Simulation summary

rock-salt MgO, point defect Pd_Mg, total magnetic moment 2 μB for q = 0 and 1 μB for q = -1 by r2SCAN + one-dimensional multiphonon theory with HSE06 coupling (remark: from an extrapolated curve; depends on where the coupling is taken; such values missed their lab check badly, and real capture can be far faster) -> electron capture cross section by direct multiphonon emission at 300 K for the defect in charge state 0 8.7e-16 cm²
β-Si₃N₄, point defect Taᵢ, total magnetic moment 2 μB for q = +3 and 3 μB for q = +2 by HSE06 + one-dimensional multiphonon theory (remark: the repulsion is overstated; such values missed their lab check badly, and real capture can be far faster) -> σ_p(T = 300 K) for direct multiphonon capture of a hole at a defect of charge +2 5.8e-23 cm², σ_p(T = 450 K) for direct multiphonon capture of a hole at a defect of charge +2 5.3e-22 cm², C_p (300 K, direct multiphonon capture, defect charge q = +2 before capture) 6.8e-16 cm³/s, local Arrhenius activation energy of the cross-section for capturing a hole at charge +2, near 300 K 0.15 eV
baddeleyite (ZrO₂), point defect Zrᵢ, total magnetic moment 0 μB for q = +2 and 1 μB for q = +1 by HISS + one-dimensional multiphonon theory with HSE06 coupling (remark: a lower electronic state was found; near or past the s-wave limit, so it only shows fast capture; such values missed their lab check badly, and real capture can be far faster) -> electron capture cross section by direct multiphonon emission at 300 K for the defect in charge state +2 2.3e-14 cm²
bixbyite In₂O₃, Ga_In-v_In complex, 6-fold O-coordinated In site (mean distance 2.18 Å) and 6-fold O-coordinated In site (mean distance 2.19 Å), total magnetic moment 1 μB for q = -2 and 0 μB for q = -3, metastable configuration for q = -2 by DD-r2SCAN + one-dimensional multiphonon theory with HSE06 coupling (remark: one charge is never the lowest (negative U); the host also self-traps holes; from an extrapolated curve; such values missed their lab check badly, and real capture can be far faster) -> σ_p(T = 300 K) for direct multiphonon capture of a hole at a defect of charge -3 3.1e-17 cm²